Task: estimate the r2SCAN+rVV10 result for a loss peak (mostly the Ge-H stretch of GeH bonded to three Si) in the infrared difference spectrum (after less before, reacting groups only, field normal to the surface, 20 cm-1 line width) of the step BH3(g) + H* → BH2* + H2(g) (at a surface Ge atom next to Si) on Si(001)-(2×1):H surface (2.4 nm² cell) (remark: the product may have lower forms).
Answer: harm. freq. 2071 1/cm

Task: estimate the r2SCAN+rVV10 result for the band of the antisymmetric C-H stretch of CH2 bonded to two C (mixed with the antisymmetric C-H stretch of CH3 bonded to C; one mode per cell) at the reacting site after the step O-H* + Si(nPr)(OMe)3 → O-Si(nPr)(OMe)2* + MeOH on alpha-cristobalite SiO2 (101) surface carrying 4.9 × 10¹⁴ single silanols/cm² (1.6 nm² cell) (remark: such values missed their lab check in r2SCAN+rVV10; the product may have lower forms).
Answer: harm. freq. 3053 1/cm, Morse estimate of the anharmonic vibrational wave number 2925 1/cm and harmonic freq. (deuterated, H → D) 2261 1/cm

Q: What does RPBE at r2SCAN's lattice give for Ti_Si–C_i in 4H-SiC (4H polytype, charge -2, Cs symmetry, local vibrational mode: the 2nd highest of 2, mainly a stretch of Si-C)?
A: The harm. freq. is 1023 1/cm.

Task: estimate the PBEsol result for the band of the bend of OH bonded to three Zn (mixed with the bend of OH bonded to Mo and Zn; the lower in wavenumber of 2 such; one mode per cell) at the reacting site after the step O-H* + MoO2Cl2 → O-MoO2Cl* + HCl on OH-terminated wurtzite ZnO(0001) (5.6 bridging OH nm⁻²) (1.1 nm² cell) (remark: such values missed their lab check in r2SCAN+rVV10; the slab has an unscreened polarization field; the product may have lower forms).
Answer: harm. freq. 489 1/cm

Task: estimate the PBEsol result for the band of the Mo-Cl stretch of Cl bonded to Mo (2 modes per cell) at the reacting site after the step O-H* + MoCl5 → O-MoCl4* + HCl on hydroxylated α-Al2O3(0001) slab bearing 15.3 bridging OH per square nanometer of surface (1.4 nm² cell) (remark: such values missed their lab check in r2SCAN+rVV10; the product may have lower forms; less sure, as it couples to atoms that were held).
Answer: intensity-weighted mean harmonic frequency 346 1/cm

Q: What does ωB97X-D3(BJ) give for gaseous SnHF⁺ (doublet, cation of: fluorohydridotin)?
A: The vibrational wavenumber in the harmonic approximation (mode 1 out of 3, lowest first) is 422 1/cm, the vibrational wavenumber in the harmonic approximation (mode 2 out of 3, lowest first) is 698 1/cm and the vibrational wavenumber in the harmonic approximation (mode 3 out of 3, lowest first) is 1447 1/cm.

Q: What does PBEsol give for the band of the antisymmetric deformation of CH3 bonded to Si (6 modes per cell) at the reacting site after the step SiMe3(NMe2) → SiMe3* + NMe2* on clean (-111) facet of m-HfO2 (1.3 nm² cell) (remark: such values missed their lab check in r2SCAN+rVV10; the product may have lower forms)?
A: The intensity-weighted mean harmonic frequency is 1374 1/cm.

Q: What does PBEsol give for the band of the antisymmetric C-H stretch of CH3 bonded to N (the lower in wavenumber of 2 such; 2 modes per cell) at the reacting site after the step N-H* + Hf(NEtMe)4 → N-Hf(NEtMe)3* + HNEtMe on β-Si3N4(0001) functionalized with NH2 at 6.0/nm² and NH at 6.0/nm² (1.5 nm² cell) (remark: such values missed their lab check in r2SCAN+rVV10; the product may have lower forms)?
A: The intensity-weighted mean harmonic frequency is 2885 1/cm.

Q: What does ωB97X-D3(BJ) give for gaseous LuH2⁺ (singlet, cation of: lutetium dihydride)?
A: The vibrational wavenumber in the harmonic approximation (mode 1 out of 3, lowest first) is 589 1/cm, the vibrational wavenumber in the harmonic approximation (mode 2 out of 3, lowest first) is 1723 1/cm and the vibrational wavenumber in the harmonic approximation (mode 3 out of 3, lowest first) is 1751 1/cm.

Q: What does PBEsol give for the band of the torsion of CH3 bonded to Si (mixed with the motion of the slab's own bonds; 2 modes per cell) at the reacting site after the step O-H* + SiMe3(NMe2) → O-SiMe3* + HNMe2 on hydroxylated MgO(111), with 13.1 bridging OH per nm² (0.9 nm² cell) (remark: such values missed their lab check in r2SCAN+rVV10; the product may have lower forms; less sure, as it couples to atoms that were held)?
A: The intensity-weighted mean harmonic frequency is 295 1/cm.

Q: What does r2SCAN+rVV10 give for the band of the bend of NH bonded to three Al (2 modes per cell) at the reacting site after the step N-H* + Hf(NEtMe)4 → N-Hf(NEtMe)3* + HNEtMe on AlN(10-10), with one NH2 on each top Al and one H on each top N (0.9 nm² cell) (remark: noisy force constants; the product may have lower forms)?
A: The intensity-weighted mean harmonic frequency is 1045 1/cm and the harmonic freq. (deuterated, H → D) is 797 1/cm.

Q: What does RPBE at r2SCAN's lattice give for C_i in zinc-blende Si0.5Ge0.5 (F-43m, No. 216) (an ordered alloy, charge 0, C2v symmetry, local vibrational mode: the 3rd highest of 3, mostly of atoms other than the defect's C)?
A: The harmonic mode frequency ω (64-site supercell, Brillouin zone sampled at one point) is 476 1/cm.

Task: estimate the r2SCAN result for N on Ge's site next to Si on Ge's site in diamond-cubic Ge (Fd-3m) (at the measured lattice, charge 0, Cs symmetry, local vibrational mode: the 5th highest of 5).
Answer: harm. freq. 334 1/cm, harmonic vibrational frequency with the defect's ¹⁴N replaced by ¹⁵N 333 1/cm and harmonic vibrational frequency with silicon-30 substituted for the defect's silicon-28 atom 328 1/cm

Task: estimate the r2SCAN result for As_Ga–C_As in GaAs (charge -1, C3v symmetry, local vibrational mode: the highest of 2, 2-fold degenerate) (remark: the cell may be too small).
Answer: harm. freq. 543 1/cm, harmonic mode frequency ω (64-site supercell, Brillouin zone sampled at one point) 530 1/cm and harmonic frequency with ¹³C substituted for ¹²C at the defect C atom 523 1/cm

Task: estimate the r2SCAN+rVV10 result for the band of the scissor of CH2 bonded to C and S (one mode per cell) at the reacting site after the step EtSH → SEt* + H* (EtSH dissociates at a bond to H) on bare Ru(0001) (1.0 nm² cell) (remark: such values missed their lab check in r2SCAN+rVV10; the product may have lower forms).
Answer: harm. freq. 1439 1/cm

Task: estimate the ωB97X-D3(BJ) result for gaseous BHBr⁻ (singlet, anion of: bromohydridoboron).
Answer: vibrational wavenumber in the harmonic approximation (mode 1 out of 3, lowest first) 392 1/cm, vibrational wavenumber in the harmonic approximation (mode 2 out of 3, lowest first) 960 1/cm and vibrational wavenumber in the harmonic approximation (mode 3 out of 3, lowest first) 2265 1/cm